Computed values

We ran LDA on Mg2GeSiN4 (P21) and found that its calculated widest band gap in the vicinity of the Fermi level is 3.472 eV and its calculated energy gap between occupied and unoccupied states is 3.472 eV. We ran PET-MAD-S 1.6 (machine-learned potential) on Ga₂InP₃(010) surface (Imm2) (17.7 Å slab) and found that its surface formation energy is 0.83 J m⁻². When a neutral aluminum-site vacancy in AlGaInAs₃ (P3m1) (vs. pure elements, 24 atoms/cell) is calculated with PET-OMat-S (machine-learned potential), the defect formation enthalpy ΔH_f is 3.43 eV. When rock-salt cadmium oxide(001) surface (7.1 Å slab) is calculated with PBEsol, the nearest-neighbor distance averaged over all atoms is 2.335 Å, the geometric slab thickness excluding atomic radii is 4.691 Å and the closest atom–atom distance is 2.326 Å. We ran PBEsol on SnSiO₄(110) surface (C222₁) (10.2 Å slab) and found that its IP is 8.38 eV. We ran PBEsol on AlGa₂Ta(100) surface (I4̄m2) (5.7 Å slab) and found that its electronic density of states near the Fermi level (within about 0.2 eV) is 0.724 states/eV per atom. We ran PBEsol on Sn₃Ge₃N₈ (Pm) and found that its modulus of rigidity (Hill average) is 47.69 GPa, its Young's modulus (Voigt–Reuss–Hill average) is 126.3 GPa and its largest normal-mode wavenumber at the simulation cell's Brillouin-zone center is 854.0 cm-1. When the (11-20) surface of Ge3SSeTe (P3m1) (5.9 Å film) is calculated with LDA (remark: doubtful: it includes the strain energy of another functional's geometry), the surface formation energy is 0.51 J m⁻².